Relaxed structures from a DFT study of the gas-phase protolysis PtHF5 + H2 → PtH2F4 + HF

They can include metastable forms and fragments. Learned potentials proposed many of the starting structures.

An intermediate (5 F, 3 H and 1 Pt atoms, triplet), relaxed in ωB97X-D3(BJ):
9
pbc="F F F"
Pt -0.603 -0.408 -0.263
F -0.288 1.021 -1.446
F 0.045 0.638 1.141
F -0.82 -1.858 0.889
F -1.186 -1.443 -1.705
F 1.65 -0.843 -0.93
H -2.011 0.011 0.041
H 1.813 -0.135 -1.525
H 1.399 3.017 3.796
